First-principles data

PBEsol gives Ga2AlAs2Sb (Imm2, #44) a cell volume per atom of 24.9 Å3/atom.

PBE0@PBE predicts that Sr3Si2P4 (C2/c, #15) has a calculated band gap of 2.23 eV.

PBE predicts that YCrB2 (P6_3/mmc, #194) has a cell volume per atom of 13.2 Å3/atom.

PBEsol gives WRu3O8 (C2/m) (-3% biaxial strain in the (010) plane) a mean density of states in a window of roughly ±0.4 eV centred on EF of 0.638 states/eV per atom, a strain energy per atom of 8.863 meV per atom and an avg. in-plane stress (+ = tension) of -1.762 GPa.

PBE predicts that Ni3Ag3Ga2 (Pmmm, #47) has an E_f of -0.03 eV atom⁻¹.

PBEsol predicts that titania (TiO2) (P4_2/nmc, #137) has an average electron effective mass of 0.70 m0. Experiment gives TiO2 (anatase, I41/amd) an electron mass of 1 m_e (smallest effective mass, slightly oxygen-deficient).

PBE predicts that Ba3SnTi2O9 (P4/mmm, #123) (at 16 GPa) has a unit-cell edge length a of 3.968 Å, a lattice constant c of 11.87 Å, a density of 6.844 g/cm³, a mean nearest-neighbour distance of 2.125 Å, a smallest first-neighbour distance of titanium of 1.928 Å and a d_max from Ti to its first coordination shell of 1.984 Å.

HSE06 gives Ba4Hf2ZrTiO12 (I4mm, #107) a calculated direct gap Eg,dir of 4.205 eV.